{"formula": "skippenite (Bi2Se2Te)", "case": "uniaxial strain ∥ [0001]: +3.6%", "xc": "HSEsol", "energy at which optical absorption first reaches 10 per micrometre [eV]": 1.826, "reflectance at 589 nm [%]": 54.64, "RI at 589 nm": 6.131, "extinction coefficient κ (λ = 589 nm)": 1.794, "RI at 193 nm": 0.936, "extinction coefficient κ (λ = 193 nm)": 1.508}
{"formula": "PtIn3", "sg": "I4/mmm", "xc": "vdW-DF-cx", "ΔEf [eV/atom]": -0.02}
{"formula": "La2Sc4As2S", "sg": "Cm", "xc": "WC", "electronic density of states near the Fermi level (within about 0.2 eV) [states/eV per atom]": 1.020}
{"formula": "NaNCO", "sg": "R3m", "xc": "HSE06", "theoretical direct gap Eg,dir [eV]": 6.057}
{"formula": "La2Pd6In", "sg": "P-3m1, trigonal", "xc": "PBEsol", "theoretical band-gap energy [eV]": 0.00}
{"formula": "RbCN", "sg": "R3m", "case": "on the lattice of KCN", "xc": "BEEF-vdW", "theoretical band-gap energy [eV]": 5.02}
{"formula": "Y2Pt10Al3Ga", "sg": "Amm2, orthorhombic", "xc": "optB88-vdW", "remark": "doubtful: it includes the strain energy of another functional's geometry", "ΔEf [eV/atom]": -1.01}
{"formula": "NaZr2Cl6", "sg": "P-31m, trigonal", "case": "lattice fixed to that of NaTi2Cl6", "xc": "r²SCAN", "electronic density of states near the Fermi level (within about 0.2 eV) [states/eV per atom]": 1.019}
{"formula": "B5Al3PSb7", "sg": "Pmm2", "case": "-1.6% uniaxial strain along [100]", "xc": "MACE-MPA-0 (machine-learned potential)", "strain energy Es [meV per atom]": 1.562, "uniaxial stress (tension positive) [GPa]": -1.480}
{"formula": "CO2", "sg": "Pnma", "xc": "HSE06+D3", "bulk modulus B0 [GPa]": 7, "lab value": "CO2 (I, Pa-3): bulk modulus = 6 GPa (high-pressure phase, zero-pressure value)"}
{"formula": "MgZrRuRh", "sg": "P-42m, tetragonal", "xc": "HSE06", "electronic density of states near the Fermi level (within about 0.4 eV) [states/eV per atom]": 0.380}
{"formula": "Co2Cu4AgMg", "sg": "Pmm2", "xc": "PBEsol", "atomic volume [Å^3/atom]": 12.5}
{"formula": "Mg2HgZnSe4", "sg": "R3m, rhombohedral", "xc": "vdW-DF-cx", "atomic volume [Å^3/atom]": 26.4}
{"formula": "VCo3", "sg": "P63/mmc, hexagonal", "case": "-1.5% equibiaxial strain in (0001)", "xc": "HISS", "theoretical band-gap energy [eV]": 0.00}
{"formula": "Cd5Hg2STe6", "sg": "Cm, monoclinic", "case": "-2.4% equibiaxial strain in (001)", "xc": "r²SCAN", "atomic volume [Å^3/atom]": 33.1}
{"formula": "Ba2Lu2O5", "sg": "P4/mmm, tetragonal", "xc": "HISS+SOC", "frequency of the lowest Γ-point optical mode (negative values denote imaginary frequencies) [cm-1]": -35.71}
{"formula": "Nb2Co2SiGe", "sg": "P-4m2, tetragonal", "case": "uniaxial strain ∥ [001]: -1.2%", "xc": "MS-PBEl", "theoretical band-gap energy [eV]": 1.02}
{"formula": "WTiSSe2Te", "sg": "P3m1, trigonal", "xc": "rev-vdW-DF2", "mass density [g/cm^3]": 7.040, "average distance from each atom to its closest neighbor [Å]": 2.576, "cell parameter a [Å]": 3.406, "c-axis length [Å]": 25.79, "Ti-site bond length averaged over the 6 nearest neighbours [Å]": 2.510}
{"formula": "Cu2ZnIn2Se5", "sg": "Cm", "case": "on the lattice of Cu2CdIn2Se5", "xc": "r²SCAN0", "theoretical band-gap energy [eV]": 1.44}
{"formula": "SrCd6ZnAg3", "sg": "Amm2, orthorhombic", "case": "6 GPa", "xc": "PBEsol", "electronic density of states near the Fermi level (within about 0.4 eV) [states/eV per atom]": 0.380}
{"formula": "CaSnO2", "sg": "Pmmn, orthorhombic", "xc": "HSE06", "theoretical direct gap Eg,dir [eV]": 1.311, "median photon energy hν for optical transitions [eV]": 3.140}
{"formula": "hexagonal WSi2", "sg": "P6222", "case": "+2% uniaxial strain along [0001]", "xc": "HSE06", "energy at which optical absorption first reaches 10 per micrometre [eV]": 1.488, "reflectance at 589 nm [%]": 51.15, "RI at 589 nm": 5.753, "extinction coefficient κ (λ = 589 nm)": 1.225, "RI at 193 nm": 2.671, "extinction coefficient κ (λ = 193 nm)": 3.652, "lab value": "unstrained WSi2 (C11b, I4/mmm): refractive index = 1.159 (single crystal, at 193.7 nm, in the basal plane, reflectivity and ellipsometry)"}
{"formula": "MnAu2Sn", "sg": "Fm-3m", "case": "+0.75% uniaxial strain along [111]", "xc": "PBEsol", "orbital part of the moment on the most strongly magnetic element [μ_B]": -0.007, "strain energy Es [meV per atom]": 0.204, "uniaxial stress (tension positive) [GPa]": 0.551}
{"formula": "Au2CdSiTe4", "sg": "I-42m, tetragonal", "xc": "TASK", "me* [m_0]": 0.04}
{"formula": "Gd3In3Si", "sg": "Imm2", "xc": "PET-OMat-S (machine-learned potential)", "bulk modulus B0 [GPa]": 54}
{"formula": "CsRb2BiO4", "sg": "I-42m", "xc": "HSE06", "remark": "doubtful", "hole eff. mass (directional harmonic avg.) [m_0]": 4.114}
{"formula": "TiGa7", "sg": "Fm-3m, cubic", "xc": "OFR2", "atomic volume [Å^3/atom]": 16.4}
{"formula": "rock-salt tantalum carbide", "sg": "Fm-3m, cubic", "case": "uniaxial strain ∥ [110]: +0.8%", "xc": "PBEsol", "electronic density of states near the Fermi level (within about 0.2 eV) [states/eV per atom]": 0.306, "mean Fermi speed [10⁵ m/s]": 9.723, "strain energy Es [meV per atom]": 1.117, "uniaxial stress (tension positive) [GPa]": 4.223}
{"formula": "LiCa5Hg5Sn", "sg": "Imm2, orthorhombic", "xc": "PBEsol", "ΔEf [eV/atom]": -0.59}
{"formula": "Be2Mg3Se2Te3", "sg": "R3m", "xc": "PET-OMat-S (machine-learned potential)", "GH [GPa]": 17.58, "Hill Young's modulus EH [GPa]": 46.45, "C11 [GPa]": 64.63, "C12 [GPa]": 29.89, "C13 [GPa]": 27.79, "C33 [GPa]": 92.23}
{"formula": "NaLi2MoF6", "sg": "R-3, rhombohedral", "xc": "SevenNet-l3i5 (machine-learned potential)", "GH [GPa]": 19.36, "Hill Young's modulus EH [GPa]": 51.04, "C11 [GPa]": 70.16, "C12 [GPa]": 28.18, "C13 [GPa]": 34.89, "C33 [GPa]": 90.87}
{"formula": "magnesium iron hydride (Mg2FeH6)", "sg": "Fm-3m, cubic", "case": "sheared by +2.25% between the [110] and [001] axes", "xc": "r²SCAN", "average distance from each atom to its closest neighbor [Å]": 1.696, "shortest center-to-vertex distance in the Mg coordination polyhedron [Å]": 2.223, "maximum distance from Mg to its first-shell neighbors [Å]": 2.266}